Compound	Case	Method	Remark	Zinc-67 quadrupolar coupling C_Q [MHz]
amorphous InGaZnO4 (cooled at 270 K/ps)	Zn atom (bonded to 5 O; 3.60 Å from the defect) at interstitial H (charge +1; as a hydroxyl; nearest metals Ga at 2.4 Å, In at 2.6 Å, In at 2.8 Å, Zn at 2.9 Å and Ga at 3.1 Å)	LAK on r2SCAN geometries	such values missed their lab check; a learned potential made the glass	28.5